crystal; system; theory; remark; result
CH2C(O)CHC(C)O(ads) → CH2C(O)CHCO(ads) + C(ads) on Ru(10-11); -; harmonic transition-state theory on rev-vdW-DF2; this method missed its lab check on barriers; "log10(k1/s⁻¹), forward step, T = 200 °C -0.3; log10(k1/s⁻¹), forward step, T = 300 °C 2.2; log10(k1/s⁻¹), forward step, T = 400 °C 4.0; lg(k_rev/s⁻¹) at 300 °C, site-normalised, unit coverages -6.1"
the reaction Mo(PhEt)2* + O* → Mo(cyclo[C(CHCH3)CHCHCHCHCH])(PhEt)* + OH* on Mo(110) precovered with 9.1 O per nm²; 1.75 nm² cell, PhEt: ethylbenzene; harmonic transition-state theory on optB88-vdW//rev-vdW-DF2; "the same calculation in rev-vdW-DF2 missed its lab check on clean surfaces' barriers; includes a transfer of charge that depends on the cell, and is probably overstated; may be too fast, as any rise to the separated fragments isn't counted"; "200 °C forward rate constant per site at unit coverages, log10(k/s⁻¹) -11.4; 300 °C forward rate constant per site at unit coverages, log10(k/s⁻¹) -7.3; 400 °C forward rate constant per site at unit coverages, log10(k/s⁻¹) -4.4"
the reaction Ir(CH2CHCH)(CO)3* → Ir(CO)3* + CH2CHCH* on Ir(111); -; harmonic transition-state theory on rev-vdW-DF2; this method missed its lab check on barriers; "log10(k1/s⁻¹), forward step, T = 200 °C 13.0; log10(k1/s⁻¹), forward step, T = 300 °C 13.1; log10(k1/s⁻¹), forward step, T = 400 °C 13.1; lg(k_rev/s⁻¹) at 300 °C, site-normalised, unit coverages 7.3"
elementary step N2* → 2N* on Rh(111) with a Cl precoverage of 7.0 × 10¹⁴ atoms/cm²; supercell area of 1.01 nm²; harmonic transition-state theory on RPBE//rev-vdW-DF2; the layer rearranges into a higher form than its reference, and a lower one may exist; "log10(k1/s⁻¹), forward step, T = 200 °C -33.1; log10(k1/s⁻¹), forward step, T = 300 °C -25.7; log10(k1/s⁻¹), forward step, T = 400 °C -20.6; lg(k_rev/s⁻¹) at 300 °C, site-normalised, unit coverages -4.6; log10 of the reactive sticking probability at 300 °C, assuming no blocking by the layer -39.3"